{"compound": "LaNi2P2", "space_group": "I4/mmm", "system": "+2% biaxial strain in the (001) plane, other dimensions held", "method": "PET-MAD-S 1.6 (machine-learned potential)", "remark": "doubtful: it relaxed to a cell whose proportions differ from the given one's by over 8%", "energy relative to the unstrained cell [meV/atom]": 10.46, "mean in-plane stress, positive in tension [GPa]": 5.035}
{"compound": "Ba2Ga2TaNbO10", "space_group": "P-1", "system": "+1.2% biaxial strain in the (001) plane", "method": "PET-OMAD-S (machine-learned potential)", "energy relative to the unstrained cell [meV/atom]": 1.790, "mean in-plane stress, positive in tension [GPa]": 1.705}
{"compound": "Rb₂ZrCl₂Br₄", "space_group": "C2/m", "system": "+2% uniaxial strain along [010], other dimensions held", "method": "r2SCAN", "energy relative to the unstrained cell [meV/atom]": 1.085, "uniaxial stress, positive in tension [GPa]": 0.498}
{"compound": "MgZrIrIn", "space_group": "F-43m", "system": "+1.5% biaxial strain in the (001) plane", "method": "optB88-vdW", "energy relative to the unstrained cell [meV/atom]": 2.364, "mean in-plane stress, positive in tension [GPa]": 1.415}
{"compound": "MgGa2Se3Te", "space_group": "P1", "system": "+1.5% uniaxial strain along [010]", "method": "vdW-DF2", "energy relative to the unstrained cell [meV/atom]": 0.651, "uniaxial stress, positive in tension [GPa]": 0.459}
{"compound": "ZnCN₂", "space_group": "R3̄m", "system": "-2.4% biaxial strain in the (11-20) plane, other dimensions held", "method": "PBEsol+U", "energy relative to the unstrained cell [meV/atom]": 16.20, "mean in-plane stress, positive in tension [GPa]": -10.55}
{"compound": "InGa₃PSb₃", "space_group": "P3m1", "system": "+2% uniaxial strain along [0001], other dimensions held", "method": "r2SCAN", "energy relative to the unstrained cell [meV/atom]": 4.235, "uniaxial stress, positive in tension [GPa]": 2.374}
{"compound": "In₃AlP₂As₂", "space_group": "P3m1", "system": "-3% uniaxial strain along [1-100]", "method": "GFN1-xTB (tight binding)", "energy relative to the unstrained cell [meV/atom]": 4.010, "uniaxial stress, positive in tension [GPa]": -1.659}
{"compound": "Al2SiTe", "space_group": "I-42d", "system": "+1.5% shear strain between [001] and [100]", "method": "PET-OMat-S (machine-learned potential)", "energy relative to the unstrained cell [meV/atom]": 0.610, "shear stress [GPa]": 0.508}
{"compound": "Ti₂Ru₃Al", "space_group": "P4/mmm", "system": "+3.6% biaxial strain in the (001) plane, other dimensions held", "method": "MS-B86bl", "energy relative to the unstrained cell [meV/atom]": 53.75, "mean in-plane stress, positive in tension [GPa]": 16.55}
{"compound": "Mg2Zn3S3Te2", "space_group": "R3m", "system": "+2% uniaxial strain along [1-100], other dimensions held", "method": "AM05", "energy relative to the unstrained cell [meV/atom]": 2.570, "uniaxial stress, positive in tension [GPa]": 1.629}
{"compound": "cubic spinel CdIn₂O₄", "system": "+1% uniaxial strain along [001], other dimensions held", "method": "r²SCAN+D4", "energy relative to the unstrained cell [meV/atom]": 0.815, "uniaxial stress, positive in tension [GPa]": 1.886}